Q: What does PET-OMat-S (machine-learned potential) give for BeCd2HgS4 in I-42m?
A: The formation energy per atom is -0.6 eV atom⁻¹.

Task: estimate the HSE result for Ni3GeS4 in Pmm2.
Answer: formation energy per atom -0.3 eV atom⁻¹

Q: What does r²SCAN give for Mn₃Ga in Fm-3m (remark: not the ground state)?
A: The formation energy per atom is 0.0 eV atom⁻¹.

Task: estimate the r²SCAN result for Ni₂In₅ in C2/m (remark: doubtful: it includes the strain energy of another functional's geometry).
Answer: formation energy per atom 0.1 eV atom⁻¹